Computed values

Compound; Symmetry; Theory; Remark; ΔH_mix from the Im-3m end members Cr and W [meV per atom]
CrW3; Fm-3m, #225; GGA-PBE; doubtful; 56.11